Simulation summary

SrLa$_7$Cu$_3$ZnO$_{16}$ (space group P1, no. 1) was studied in r2SCAN meta-GGA, where its mean Bader charge (Sr) equals 1.59 e, its mean Bader charge (La) equals 2.11 e, its mean Bader charge (Cu) equals 1.19 e, its mean Bader charge (Zn) equals 1.35 e and its mean Bader charge (O) equals -1.33 e. Within r2SCAN meta-GGA, Mg3CuGa12 (space group P4/mmm) is found to have a mean Bader charge (Mg) of 1.58 e, a mean Bader charge (Cu) of -0.05 e and a mean Bader charge (Ga) of -0.39 e. the Sr-Cu-Bi compound SrCu$_4$Bi (space group F$\bar{4}$3m, no. 216) was studied in r2SCAN meta-GGA, where its mean Bader charge (Sr) equals 1.28 e, its mean Bader charge (Cu) equals -0.24 e and its mean Bader charge (Bi) equals -0.33 e. Y$_2$Ir$_3$CuSi$_4$ (yttrium iridium copper silicide) (space group P$\bar{4}$m2, no. 115) was studied in r2SCAN meta-GGA, where its mean Bader charge (Y) equals 1.80 e, its mean Bader charge (Ir) equals -2.33 e, its mean Bader charge (Cu) equals -0.13 e and its mean Bader charge (Si) equals 0.88 e. the Mg-Zn compound MgZn (space group Cmmm, no. 65) was studied in r2SCAN meta-GGA, where its mean Bader charge (Mg) equals 1.52 e and its mean Bader charge (Zn) equals -1.52 e. Within r2SCAN meta-GGA, Ca4Au3 (space group R-3m) is found to have a mean Bader charge (Ca) of 1.34 e and a mean Bader charge (Au) of -1.79 e. Zr3Nb3Ru10B4 (space group Amm2) was studied in r2SCAN meta-GGA, where its mean Bader charge (Zr) equals 1.71 e, its mean Bader charge (Nb) equals 1.28 e, its mean Bader charge (Ru) equals -0.76 e and its mean Bader charge (B) equals -0.34 e. Within r2SCAN meta-GGA, the Hf-Ni-Cu-In compound Hf$_2$Ni$_3$CuIn$_2$ (space group P3m1, no. 156) is found to have a mean Bader charge (Hf) of 1.62 e, a mean Bader charge (Ni) of -0.89 e, a mean Bader charge (Cu) of -0.68 e and a mean Bader charge (In) of 0.06 e. the Ba-Ag-Zn compound Ba$_2$Ag$_7$Zn$_2$ (space group C2/m, no. 12) was studied in r2SCAN meta-GGA, where its mean Bader charge (Ba) equals 1.27 e, its mean Bader charge (Ag) equals -0.39 e and its mean Bader charge (Zn) equals 0.08 e. CdAu$_2$F$_8$ (cadmium gold fluoride) (space group P4/mcc, no. 124) was studied in r2SCAN meta-GGA, where its mean Bader charge (Cd) equals 1.59 e, its mean Bader charge (Au) equals 1.57 e and its mean Bader charge (F) equals -0.59 e. Within r2SCAN meta-GGA, Hf$_2$PtP$_2$ (hafnium platinum phosphide) (space group P6$_3$/mmc, no. 194) is found to have a mean Bader charge (Hf) of 1.80 e, a mean Bader charge (Pt) of -1.19 e and a mean Bader charge (P) of -1.20 e. Sc3MgN (space group Cm) was studied in r2SCAN meta-GGA, where its mean Bader charge (Sc) equals 0.87 e and its mean Bader charge (Mg) equals -0.21 e. Within r2SCAN+rVV10, Ba$_2$SrPt$_4$Sb$_3$ (barium strontium platinum antimonide) (space group P$\bar{4}$m2, no. 115) is found to have a mean Bader charge (Ba) of 1.30 e, a mean Bader charge (Sr) of 1.29 e, a mean Bader charge (Pt) of -1.06 e and a mean Bader charge (Sb) of 0.12 e. Ca3Y3MnSe8 (space group R-3m) was studied in r2SCAN+rVV10, where its mean Bader charge (Ca) equals 1.47 e, its mean Bader charge (Y) equals 1.90 e, its mean Bader charge (Mn) equals 1.18 e and its mean Bader charge (Se) equals -1.41 e. Within r2SCAN+rVV10, C$_{18}$H$_{16}$N$_2$O$_6$ (space group P$\bar{1}$, no. 2) is found to have a mean Bader charge (C) of 0.36 e, a mean Bader charge (H) of 0.23 e, a mean Bader charge (O) of -1.24 e and a mean Bader charge (N) of -1.31 e. Ruddlesden–Popper LiLaTiO$_4$ was studied in r2SCAN meta-GGA, where its mean Bader charge (Li) equals 0.90 e, its mean Bader charge (La) equals 2.12 e, its mean Bader charge (Ti) equals 2.30 e and its mean Bader charge (O) equals -1.33 e.